HSE06 predicts that Hg on Sn's site in rutile SnO2 (space group P42/mnm) (charge 0, spin 1, about D2h symmetry) has a N↑ − N↓ summed over all Hg atoms of 0.44 electrons, a N↑ − N↓ summed over all O atoms of 1.57 electrons and a N↑ − N↓ summed over all Sn atoms of -0.01 electrons.
r2SCAN on HSE06 geometries predicts that Hg on Mg's site in MgO (space group Fm-3m) (charge +1, spin 1/2, about D4h symmetry) has a N↑ − N↓ summed over all Hg atoms of 0.23 electrons, a N↑ − N↓ summed over all Mg atoms of 0.00 electrons and a N↑ − N↓ summed over all O atoms of 0.77 electrons.